{"formula": "trigonal Ba2O9PbSrZr2", "sg": "P-3m1, no. 164", "xc": "r2SCAN", "remark": "doubtful: the cell and its end members may not have kept one structure", "ΔE_mix vs. P-3m1 Ba3Zr2PbO9 and P-3m1 Sr3Zr2PbO9 [meV atom⁻¹]": 0.011}